Relaxed structures from a DFT study of Nb on Al's site at the 1/2⟨110⟩ edge dislocation in Al (Fm-3m)

They can include metastable forms and reference structures, such as a clean host or a free molecule. Learned potentials proposed many of the starting structures, and made any amorphous part.

The defect in the dipole's cell (Al743Nb), relaxed in PBEsol with the first 506 atoms held:
744
Lattice="44.2214 0 0 0.0733 27.8419 2.4589 0 0 9.8355" pbc="T T T"
Al 5.705 1.381 0.748
Al 17.616 1.38 0.744
Al 8.663 1.494 0.717
Al 11.652 1.538 0.703
Al 14.649 1.497 0.713
Al 41.128 0.952 0.814
Al 44.054 1.094 0.795
Al 2.763 1.239 0.775
Al 20.571 1.227 0.774
Al 29.549 7.71 0.784
Al 32.38 7.662 0.786
Al 35.214 7.672 0.785
Al 38.047 7.735 0.78
Al 26.724 7.805 0.781
Al 40.875 7.838 0.775
Al 23.913 7.932 0.781
Al 43.688 7.966 0.775
Al 2.254 8.104 0.787
Al 21.132 8.079 0.795
Al 18.395 8.247 0.841
Al 4.997 8.258 0.827
Al 7.69 8.405 0.917
Al 15.707 8.394 0.939
Al 10.361 8.413 1.019
Al 13.035 8.398 1.031
Al 7.086 3.719 1.524
Al 16.238 3.718 1.517
Al 10.112 3.793 1.476
Al 13.195 3.79 1.47
Al 39.597 3.172 1.621
Al 42.499 3.298 1.605
Al 1.188 3.435 1.587
Al 22.164 3.411 1.589
Al 4.118 3.578 1.564
Al 19.221 3.568 1.561
Al 30.992 10.008 1.591
Al 33.796 9.988 1.591
Al 36.602 10.023 1.591
Al 28.193 10.083 1.593
Al 39.405 10.11 1.591
Al 25.406 10.202 1.598
Al 42.198 10.234 1.595
Al 0.751 10.38 1.605
Al 22.637 10.352 1.61
Al 3.505 10.539 1.625
Al 19.889 10.521 1.634
Al 41.995 17.297 1.618
Al 0.529 17.454 1.637
Al 3.306 17.599 1.646
Al 20.097 17.596 1.641
Al 6.101 17.719 1.649
Al 17.312 17.719 1.646
Al 8.904 17.8 1.65
Al 11.71 17.828 1.65
Al 14.514 17.8 1.649
Al 6.241 10.697 1.658
Al 17.155 10.689 1.668
Al 8.977 10.79 1.696
Al 11.7 10.8 1.716
Al 14.421 10.78 1.704
Al 11.655 6.036 2.095
Al 8.524 6.027 2.199
Al 14.783 6.018 2.173
Al 5.454 5.922 2.335
Al 17.883 5.912 2.322
Al 32.364 5.342 2.441
Al 29.497 5.393 2.436
Al 35.23 5.352 2.439
Al 38.097 5.42 2.431
Al 26.625 5.492 2.425
Al 40.967 5.527 2.42
Al 23.745 5.62 2.411
Al 43.842 5.652 2.407
Al 2.512 5.784 2.388
Al 20.845 5.761 2.386
Al 37.968 12.394 2.403
Al 40.745 12.508 2.413
Al 43.51 12.657 2.426
Al 2.047 12.819 2.445
Al 21.346 12.799 2.448
Al 1.468 26.739 2.443
Al 4.394 26.88 2.424
Al 19.069 26.879 2.423
Al 7.321 27.003 2.404
Al 16.133 27.007 2.401
Al 4.802 12.976 2.467
Al 18.598 12.964 2.473
Al 7.563 13.094 2.491
Al 10.326 13.146 2.512
Al 13.083 13.143 2.515
Al 15.841 13.085 2.497
Al 43.249 19.729 2.456
Al 1.818 19.867 2.466
Al 4.633 19.992 2.464
Al 18.784 19.995 2.46
Al 7.463 20.091 2.46
Al 10.297 20.148 2.455
Al 13.13 20.15 2.454
Al 15.961 20.096 2.456
Al 42.76 26.595 2.463
Al 1.297 1.166 3.244
Al 4.233 1.311 3.221
Al 19.095 1.305 3.219
Al 7.181 1.444 3.191
Al 16.135 1.446 3.186
Al 10.153 1.526 3.166
Al 13.155 1.528 3.164
Al 30.964 7.679 3.245
Al 33.797 7.66 3.245
Al 36.631 7.697 3.241
Al 28.135 7.753 3.241
Al 39.463 7.782 3.236
Al 25.316 7.866 3.239
Al 42.284 7.9 3.233
Al 0.865 8.034 3.237
Al 22.517 8.003 3.244
Al 42.077 14.936 3.246
Al 39.665 0.886 3.283
Al 42.591 1.023 3.263
Al 3.632 8.179 3.261
Al 19.757 8.16 3.271
Al 6.349 8.34 3.325
Al 17.047 8.333 3.343
Al 0.611 15.098 3.266
Al 20.027 15.244 3.281
Al 3.373 15.255 3.282
Al 6.145 15.385 3.292
Al 17.263 15.379 3.293
Al 8.927 15.467 3.3
Al 11.709 15.494 3.305
Al 14.488 15.464 3.302
Al 0.233 22.114 3.297
Al 3.112 22.243 3.283
Al 5.983 22.359 3.272
Al 8.851 22.444 3.263
Al 14.583 22.448 3.261
Al 17.453 22.364 3.269
Al 11.717 22.477 3.258
Al 9.027 8.428 3.433
Al 11.697 8.394 3.499
Al 14.37 8.41 3.452
Al 11.652 3.796 3.923
Al 2.65 3.506 4.036
Al 20.697 3.488 4.035
Al 17.735 3.647 4
Al 5.596 3.651 4.005
Al 8.59 3.769 3.958
Al 14.726 3.768 3.95
Al 32.394 9.991 4.05
Al 35.199 9.999 4.049
Al 38.005 10.061 4.05
Al 38.147 3.118 4.088
Al 41.047 3.233 4.072
Al 23.627 3.337 4.059
Al 43.952 3.366 4.055
Al 29.592 10.04 4.051
Al 26.798 10.138 4.054
Al 40.803 10.168 4.051
Al 24.019 10.274 4.062
Al 43.587 10.305 4.057
Al 21.261 10.434 4.079
Al 2.13 10.458 4.072
Al 4.874 10.62 4.099
Al 18.521 10.609 4.109
Al 15.787 10.747 4.146
Al 7.609 10.757 4.136
Al 43.371 17.377 4.088
Al 1.915 17.529 4.102
Al 4.702 17.663 4.107
Al 18.706 17.662 4.103
Al 7.502 17.765 4.108
Al 10.307 17.821 4.109
Al 13.113 17.821 4.108
Al 15.914 17.766 4.107
Al 42.873 24.327 4.119
Al 1.567 24.467 4.101
Al 4.472 24.598 4.084
Al 18.979 24.6 4.082
Al 7.372 24.71 4.068
Al 16.072 24.715 4.065
Al 10.271 24.779 4.057
Al 13.17 24.782 4.056
Al 10.341 10.801 4.169
Al 13.059 10.794 4.173
Al 10.096 6.039 4.586
Al 13.213 6.032 4.57
Al 6.968 5.985 4.738
Al 16.353 5.978 4.715
Al 19.376 5.836 4.822
Al 3.973 5.853 4.828
Al 11.724 27.094 4.846
Al 33.797 5.339 4.899
Al 28.062 5.438 4.89
Al 30.931 5.361 4.898
Al 36.663 5.38 4.894
Al 39.532 5.47 4.885
Al 25.187 5.554 4.878
Al 42.403 5.588 4.873
Al 1.063 5.718 4.858
Al 22.299 5.689 4.859
Al 39.358 12.445 4.867
Al 42.129 12.58 4.878
Al 0.669 12.738 4.894
Al 22.72 12.714 4.894
Al 3.424 12.899 4.914
Al 19.973 12.884 4.919
Al 6.181 13.042 4.938
Al 17.221 13.032 4.944
Al 0.419 19.799 4.922
Al 3.223 19.931 4.925
Al 6.047 20.046 4.921
Al 17.374 20.05 4.917
Al 8.88 20.126 4.916
Al 14.546 20.129 4.914
Al 11.713 20.156 4.913
Al 41.292 26.522 4.933
Al 44.226 26.667 4.911
Al 2.931 26.811 4.892
Al 20.538 26.804 4.893
Al 5.857 26.946 4.872
Al 17.601 26.947 4.871
Al 8.787 27.05 4.854
Al 14.664 27.054 4.852
Al 8.945 13.128 4.961
Al 14.462 13.121 4.967
Al 11.705 13.151 4.976
Al 8.663 1.494 5.635
Al 11.652 1.538 5.621
Al 14.649 1.497 5.631
Al 41.128 0.952 5.732
Al 44.054 1.094 5.713
Al 2.763 1.239 5.692
Al 20.571 1.227 5.692
Al 5.705 1.381 5.666
Al 17.616 1.38 5.662
Al 29.549 7.71 5.702
Al 32.38 7.662 5.704
Al 35.214 7.672 5.702
Al 38.047 7.735 5.698
Al 26.724 7.805 5.698
Al 40.875 7.838 5.693
Al 23.913 7.932 5.698
Al 43.688 7.966 5.693
Al 2.254 8.104 5.704
Al 21.132 8.079 5.712
Al 4.997 8.258 5.745
Al 40.7 14.858 5.694
Al 43.454 15.017 5.716
Al 1.99 15.178 5.734
Al 21.405 15.164 5.73
Al 4.758 15.325 5.746
Al 18.647 15.317 5.747
Al 1.674 22.179 5.749
Al 4.548 22.304 5.736
Al 18.89 22.308 5.734
Al 7.418 22.407 5.726
Al 16.018 22.412 5.723
Al 10.284 22.468 5.719
Al 13.15 22.47 5.718
Al 18.395 8.247 5.759
Al 7.69 8.405 5.835
Al 7.536 15.433 5.756
Al 15.876 15.428 5.757
Al 10.318 15.488 5.762
Al 13.099 15.486 5.763
Al 43.008 22.048 5.767
Al 10.361 8.413 5.937
Al 13.035 8.397 5.948
Al 15.707 8.394 5.856
Al 7.086 3.719 6.442
Al 16.238 3.718 6.435
Al 10.112 3.792 6.393
Al 13.195 3.789 6.388
Al 39.597 3.172 6.539
Al 42.499 3.298 6.522
Al 1.188 3.435 6.505
Al 22.164 3.411 6.507
Al 4.118 3.578 6.481
Al 19.221 3.568 6.479
Al 30.992 10.008 6.509
Al 33.796 9.988 6.508
Al 36.602 10.023 6.508
Al 28.193 10.083 6.511
Al 39.405 10.11 6.509
Al 25.406 10.202 6.516
Al 42.198 10.234 6.512
Al 0.751 10.38 6.522
Al 22.637 10.352 6.528
Al 3.505 10.539 6.543
Al 41.995 17.297 6.536
Al 5.922 24.658 6.534
Al 17.525 24.662 6.532
Al 8.822 24.752 6.52
Al 11.72 24.79 6.514
Al 14.621 24.756 6.518
Al 19.889 10.521 6.552
Al 6.241 10.697 6.576
Al 17.155 10.689 6.586
Al 8.977 10.79 6.614
Al 11.7 10.8 6.634
Al 14.421 10.78 6.622
Al 0.529 17.454 6.555
Al 3.306 17.599 6.564
Al 20.097 17.596 6.559
Al 6.101 17.719 6.567
Al 17.312 17.719 6.564
Al 8.904 17.8 6.567
Al 11.71 17.828 6.567
Al 14.514 17.8 6.566
Al 0.112 24.398 6.568
Al 3.02 24.534 6.551
Al 11.655 6.036 7.013
Al 8.525 6.027 7.116
Al 14.782 6.018 7.09
Al 17.883 5.912 7.24
Al 38.097 5.42 7.349
Al 26.625 5.492 7.343
Al 40.967 5.527 7.338
Al 23.745 5.62 7.328
Al 43.842 5.652 7.325
Al 2.512 5.784 7.306
Al 20.845 5.761 7.304
Al 5.454 5.922 7.253
Al 37.968 12.394 7.321
Al 40.745 12.508 7.331
Al 43.51 12.657 7.344
Al 4.394 26.88 7.342
Al 19.069 26.879 7.341
Al 7.321 27.003 7.321
Al 16.133 27.007 7.319
Al 10.255 27.081 7.307
Al 13.195 27.084 7.307
Al 32.364 5.342 7.358
Al 29.497 5.393 7.354
Al 35.23 5.352 7.356
Al 2.047 12.819 7.362
Al 21.346 12.799 7.365
Al 4.802 12.976 7.385
Al 18.598 12.964 7.391
Al 7.563 13.094 7.408
Al 10.326 13.146 7.43
Al 13.083 13.143 7.433
Al 15.841 13.085 7.415
Al 43.249 19.729 7.374
Al 1.818 19.867 7.383
Al 4.633 19.992 7.382
Al 18.784 19.995 7.377
Al 7.463 20.091 7.377
Al 10.297 20.148 7.373
Al 13.13 20.15 7.372
Al 15.961 20.096 7.374
Al 42.76 26.595 7.38
Al 1.468 26.739 7.361
Al 4.233 1.311 8.139
Al 19.095 1.305 8.136
Al 7.181 1.444 8.108
Al 16.135 1.446 8.104
Al 10.153 1.526 8.083
Al 13.154 1.528 8.081
Al 39.665 0.886 8.2
Al 42.591 1.023 8.18
Al 1.297 1.166 8.161
Al 30.964 7.68 8.162
Al 33.797 7.66 8.162
Al 36.631 7.697 8.159
Al 28.135 7.753 8.158
Al 39.463 7.782 8.153
Al 25.316 7.866 8.156
Al 42.284 7.9 8.15
Al 0.865 8.034 8.155
Al 22.518 8.003 8.161
Al 3.632 8.179 8.178
Al 19.757 8.159 8.188
Al 6.349 8.34 8.242
Al 42.077 14.936 8.164
Al 0.611 15.098 8.184
Al 20.027 15.244 8.198
Al 3.373 15.255 8.199
Al 6.145 15.385 8.21
Al 17.263 15.379 8.211
Al 8.927 15.467 8.218
Al 11.709 15.494 8.223
Al 14.488 15.464 8.22
Al 0.233 22.114 8.215
Al 3.112 22.243 8.201
Al 5.983 22.359 8.19
Al 8.851 22.444 8.18
Al 14.583 22.448 8.178
Al 17.453 22.364 8.187
Al 11.717 22.477 8.176
Al 17.047 8.334 8.26
Al 9.026 8.428 8.35
Al 11.697 8.394 8.416
Al 14.37 8.41 8.369
Al 11.652 3.796 8.841
Al 17.735 3.647 8.917
Al 5.597 3.651 8.922
Al 8.59 3.769 8.875
Al 14.726 3.768 8.867
Al 38.147 3.118 9.005
Al 41.047 3.233 8.989
Al 23.627 3.337 8.976
Al 43.952 3.366 8.972
Al 2.649 3.506 8.953
Al 20.697 3.488 8.953
Al 29.592 10.04 8.968
Al 32.394 9.991 8.967
Al 35.199 9.999 8.967
Al 26.798 10.138 8.971
Al 38.005 10.061 8.967
Al 40.803 10.168 8.969
Al 24.019 10.274 8.979
Al 43.587 10.305 8.975
Al 21.261 10.434 8.996
Al 2.13 10.458 8.99
Al 4.874 10.62 9.017
Al 18.522 10.609 9.026
Al 43.371 17.377 9.005
Al 1.915 17.529 9.019
Al 4.702 17.663 9.024
Al 18.706 17.662 9.021
Al 7.502 17.765 9.025
Al 10.307 17.821 9.026
Al 13.113 17.821 9.025
Al 15.914 17.766 9.024
Al 42.874 24.327 9.037
Al 1.567 24.467 9.018
Al 4.472 24.598 9.001
Al 18.979 24.6 8.999
Al 7.372 24.71 8.985
Al 16.072 24.715 8.983
Al 10.271 24.779 8.975
Al 13.17 24.782 8.974
Al 15.787 10.747 9.063
Al 7.609 10.757 9.053
Al 10.341 10.801 9.086
Al 13.059 10.794 9.09
Al 10.095 6.039 9.503
Al 13.213 6.032 9.488
Al 16.352 5.978 9.631
Al 19.376 5.836 9.739
Al 3.973 5.853 9.745
Al 6.968 5.985 9.654
Al 33.797 5.339 9.816
Al 28.062 5.438 9.807
Al 30.931 5.361 9.815
Al 36.663 5.38 9.811
Al 39.532 5.47 9.802
Al 25.187 5.554 9.795
Al 42.403 5.588 9.79
Al 1.063 5.718 9.775
Al 22.299 5.689 9.777
Al 39.358 12.445 9.784
Al 42.129 12.58 9.795
Al 0.669 12.738 9.811
Al 22.72 12.714 9.812
Al 3.424 12.899 9.832
Al 19.973 12.884 9.837
Al 0.419 19.799 9.839
Al 3.223 19.932 9.842
Al 6.047 20.046 9.838
Al 17.374 20.05 9.834
Al 8.88 20.126 9.833
Al 14.546 20.129 9.831
Al 11.713 20.156 9.83
Al 44.226 26.667 9.828
Al 2.931 26.811 9.81
Al 20.538 26.804 9.81
Al 5.857 26.946 9.79
Al 17.601 26.948 9.788
Al 8.787 27.05 9.771
Al 11.724 27.094 9.764
Al 14.664 27.054 9.77
Al 6.181 13.042 9.855
Al 17.221 13.032 9.861
Al 8.945 13.128 9.878
Al 14.462 13.122 9.884
Al 11.705 13.151 9.893
Al 41.292 26.522 9.85
Al 40.7 14.858 10.611
Al 43.454 15.017 10.633
Al 21.405 15.164 10.648
Al 7.418 22.407 10.643
Al 16.018 22.412 10.64
Al 10.284 22.468 10.636
Al 13.15 22.47 10.635
Al 1.99 15.178 10.651
Al 4.758 15.325 10.664
Al 18.647 15.317 10.664
Al 7.536 15.433 10.673
Al 15.876 15.428 10.674
Al 10.318 15.488 10.68
Al 13.099 15.486 10.681
Al 43.008 22.048 10.684
Al 1.674 22.179 10.666
Al 4.548 22.304 10.654
Al 18.89 22.308 10.651
Al 17.525 24.662 11.449
Al 8.822 24.751 11.437
Al 11.72 24.79 11.431
Al 14.621 24.756 11.435
Al 0.112 24.398 11.485
Al 3.02 24.534 11.468
Al 5.922 24.658 11.452
Al 10.255 27.081 12.225
Al 13.195 27.084 12.224
Al 38.194 0.816 0.835
Al 26.454 0.916 0.825
Al 23.517 1.065 0.8
Al 32.329 0.731 0.865
Al 35.262 0.73 0.852
Al 29.384 0.802 0.855
Al 31.083 17.04 1.546
Al 33.791 17.037 1.519
Al 36.515 17.046 1.534
Al 33.801 3.029 1.645
Al 27.991 3.143 1.631
Al 30.898 3.058 1.643
Al 36.698 3.069 1.637
Al 25.083 3.266 1.612
Al 28.353 17.133 1.564
Al 39.258 17.133 1.58
Al 25.615 17.272 1.6
Al 22.869 17.446 1.626
Al 32.41 19.478 2.143
Al 35.106 19.452 2.162
Al 29.764 19.408 2.333
Al 37.799 19.426 2.306
Al 32.407 12.323 2.393
Al 35.188 12.333 2.393
Al 29.629 12.375 2.399
Al 26.855 12.479 2.409
Al 24.096 12.632 2.425
Al 27.079 19.53 2.397
Al 40.499 19.577 2.412
Al 24.371 19.722 2.445
Al 22.006 26.727 2.446
Al 21.595 19.867 2.458
Al 33.857 26.267 2.54
Al 36.845 26.311 2.523
Al 27.91 26.415 2.508
Al 39.816 26.45 2.487
Al 24.957 26.561 2.479
Al 30.869 26.32 2.562
Al 22.046 1.145 3.246
Al 31.042 14.686 3.189
Al 33.801 14.666 3.177
Al 36.555 14.705 3.192
Al 28.283 14.764 3.209
Al 39.32 14.79 3.221
Al 25.531 14.914 3.231
Al 33.8 0.73 3.319
Al 30.855 0.768 3.328
Al 36.73 0.768 3.303
Al 27.917 0.863 3.301
Al 24.985 0.991 3.271
Al 22.782 15.081 3.26
Al 26.182 21.955 3.343
Al 41.541 21.981 3.321
Al 23.227 22.111 3.31
Al 20.334 22.244 3.282
Al 38.546 21.842 3.41
Al 29.242 21.846 3.474
Al 35.35 21.797 3.533
Al 32.175 21.801 3.564
Al 29.713 17.039 4.012
Al 32.441 17.013 3.981
Al 35.146 17.046 3.972
Al 37.88 17.082 4.014
Al 26.981 17.186 4.048
Al 32.35 3.033 4.106
Al 35.252 3.042 4.103
Al 29.445 3.093 4.098
Al 26.537 3.203 4.082
Al 40.622 17.215 4.06
Al 24.242 17.359 4.076
Al 21.485 17.525 4.093
Al 39.925 24.18 4.15
Al 24.851 24.295 4.121
Al 21.894 24.46 4.106
Al 33.786 24.011 4.236
Al 36.902 24.038 4.175
Al 27.833 24.152 4.178
Al 30.796 24.1 4.31
Al 33.77 19.471 4.586
Al 31.121 19.36 4.723
Al 36.449 19.42 4.68
Al 28.443 19.478 4.797
Al 39.14 19.495 4.823
Al 31.017 12.346 4.857
Al 33.795 12.323 4.851
Al 28.241 12.423 4.864
Al 36.579 12.358 4.856
Al 25.474 12.553 4.875
Al 25.743 19.634 4.894
Al 41.866 19.656 4.897
Al 22.99 19.796 4.914
Al 20.192 19.934 4.919
Al 26.432 26.488 4.948
Al 23.48 26.642 4.919
Al 32.37 26.313 5.031
Al 35.356 26.277 4.985
Al 29.38 26.386 5.012
Al 38.336 26.374 4.963
Al 32.422 14.67 5.637
Al 35.179 14.677 5.636
Al 26.45 0.923 5.747
Al 23.515 1.068 5.719
Al 29.662 14.718 5.661
Al 37.94 14.737 5.662
Al 26.906 14.831 5.681
Al 24.158 14.998 5.708
Al 32.324 0.735 5.786
Al 35.267 0.739 5.776
Al 29.388 0.804 5.777
Al 38.196 0.821 5.753
Al 40.065 21.908 5.81
Al 24.684 22.038 5.786
Al 21.772 22.178 5.752
Al 36.986 21.795 5.937
Al 27.649 21.892 5.854
Al 30.743 21.798 5.99
Al 33.848 21.788 6.042
Al 31.083 17.015 6.446
Al 33.803 17.018 6.438
Al 36.517 17.042 6.45
Al 25.083 3.267 6.532
Al 28.349 17.108 6.49
Al 39.255 17.134 6.495
Al 25.616 17.28 6.522
Al 22.866 17.447 6.544
Al 33.799 3.028 6.565
Al 27.993 3.143 6.55
Al 30.898 3.055 6.564
Al 36.697 3.071 6.557
Al 38.426 24.104 6.624
Al 26.302 24.23 6.604
Al 41.404 24.254 6.59
Al 23.362 24.382 6.575
Al 20.433 24.531 6.553
Al 35.403 24.02 6.668
Al 29.286 24.1 6.713
Al 32.322 24.037 6.754
Al 32.482 19.417 7.088
Al 35.155 19.417 7.088
Al 29.79 19.396 7.176
Al 37.819 19.421 7.219
Al 32.404 12.324 7.312
Al 35.186 12.332 7.31
Al 29.628 12.373 7.319
Al 26.856 12.485 7.328
Al 24.096 12.632 7.342
Al 27.124 19.558 7.338
Al 40.506 19.576 7.329
Al 24.386 19.722 7.37
Al 21.596 19.864 7.376
Al 36.857 26.328 7.436
Al 27.894 26.435 7.434
Al 39.816 26.446 7.407
Al 24.947 26.572 7.39
Al 22.006 26.724 7.367
Al 30.869 26.327 7.475
Al 33.877 26.294 7.464
Al 31.041 14.683 8.111
Al 33.801 14.66 8.09
Al 36.562 14.692 8.107
Al 28.283 14.766 8.13
Al 39.323 14.787 8.137
Al 30.854 0.744 8.239
Al 33.792 0.717 8.242
Al 27.923 0.85 8.22
Al 36.734 0.771 8.227
Al 24.983 0.992 8.194
Al 22.043 1.147 8.165
Al 25.532 14.917 8.154
Al 22.783 15.085 8.177
Al 41.544 21.981 8.242
Al 23.225 22.105 8.218
Al 20.334 22.243 8.203
Al 38.553 21.84 8.316
Al 26.2 21.969 8.298
Al 29.234 21.833 8.391
Al 32.284 21.774 8.503
Al 35.356 21.77 8.503
Al 32.448 17.001 8.901
Al 35.165 17.01 8.899
Al 29.714 17.075 8.929
Al 37.893 17.069 8.934
Al 32.347 3.028 9.025
Al 35.248 3.039 9.02
Al 29.448 3.088 9.018
Al 26.54 3.199 8.999
Al 26.983 17.192 8.967
Al 40.627 17.212 8.976
Al 24.244 17.367 8.993
Al 21.485 17.522 9.014
Al 24.827 24.306 9.049
Al 21.897 24.456 9.021
Al 33.882 24.046 9.142
Al 36.915 24.04 9.11
Al 27.769 24.167 9.088
Al 39.923 24.178 9.062
Al 30.796 24.019 9.185
Al 31.163 19.37 9.531
Al 33.843 19.391 9.522
Al 36.493 19.4 9.613
Al 39.158 19.49 9.746
Al 31.017 12.347 9.776
Al 33.795 12.322 9.77
Al 28.244 12.422 9.782
Al 36.578 12.358 9.774
Al 25.475 12.555 9.791
Al 28.513 19.512 9.751
Al 25.781 19.648 9.804
Al 41.873 19.657 9.816
Al 22.996 19.789 9.828
Al 20.197 19.933 9.838
Al 23.482 26.645 9.839
Al 29.384 26.347 9.906
Al 32.36 26.277 9.924
Al 35.373 26.293 9.917
Al 38.332 26.376 9.881
Al 26.419 26.496 9.872
Al 29.662 14.739 10.577
Al 32.422 14.68 10.56
Al 35.176 14.679 10.559
Al 37.939 14.737 10.585
Al 26.906 14.834 10.598
Al 24.154 14.994 10.621
Al 40.064 21.911 10.728
Al 24.673 22.033 10.696
Al 21.778 22.176 10.669
Al 27.75 21.902 10.812
Nb 30.717 21.706 10.883
Al 33.719 21.784 10.925
Al 37.009 21.8 10.858
Al 38.434 24.111 11.547
Al 26.335 24.212 11.52
Al 41.399 24.254 11.507
Al 23.359 24.385 11.497
Al 20.439 24.53 11.468
Al 32.25 24.012 11.618
Al 35.345 23.991 11.584
Al 29.338 24.074 11.587
